HSE06 gives EuCo4Sb3 (europium cobalt antimonide) (P4/mmm, No. 123) a density of states within about 0.2 eV of the Fermi level of 0.263 states/eV per atom, a spin polarisation near the Fermi level of 12.13 % and a largest spin moment on one atom of 7.011 μB.
r²SCAN-L predicts that Gd2B3C2 (Cmmm, No. 65) (uniaxially strained by +1.5% along [001], zero transverse strain) has a density of states within about 0.2 eV of the Fermi level of 0.303 states/eV per atom, a spin polarisation near the Fermi level of 0.55 % and a largest spin moment on one atom of 6.782 μB.
r2SCAN predicts that intermetallic FePt4Ni2Pd (Pm, No. 6) has a density of states within about 0.2 eV of the Fermi level of 0.769 states/eV per atom, a spin polarisation near the Fermi level of -47.33 % and a largest spin moment on one atom of 3.343 μB.
HSE06 predicts that intermetallic SrAg3 (R-3m, No. 166) has a density of states within about 0.2 eV of the Fermi level of 0.316 states/eV per atom and a mean Fermi velocity of 9.491 10⁵ m/s.
PBEsol predicts that intermetallic CoPd3 (R-3m, No. 166) (under an applied pressure of 10 GPa) has a density of states within about 0.2 eV of the Fermi level of 1.047 states/eV per atom, a mean Fermi velocity of 3.643 10⁵ m/s, a spin polarisation near the Fermi level of -44.76 %, a largest spin moment on one atom of 1.972 μB and an orbital moment of the most magnetic element of 0.105 μB. In the lab, CoPd3 (phase not stated) at ambient pressure shows an ordered moment of 2 μB (for Co, neutron diffraction).
r2SCAN gives a nanosheet of PdNb2Te6 (palladium niobium telluride) a density of states within about 0.2 eV of the Fermi level of 0.250 states/eV per atom.
PBEsol predicts that intermetallic VFeNi2 (P4/mmm, No. 123) ((001) biaxial strain, ε∥ = +1%, ε⊥ = 0) (remark: doubtful) has a density of states within about 0.2 eV of the Fermi level of 0.820 states/eV per atom, a mean Fermi velocity of 1.851 10⁵ m/s, a spin polarisation near the Fermi level of -89.48 %, a largest spin moment on one atom of 1.587 μB, an energy relative to the unstrained cell of 2.777 meV/atom and a mean in-plane stress, positive in tension of 4.444 GPa.
LDA predicts that Pb2TcO4 (I4/mmm) has a density of states within about 0.2 eV of the Fermi level of 0.299 states/eV per atom.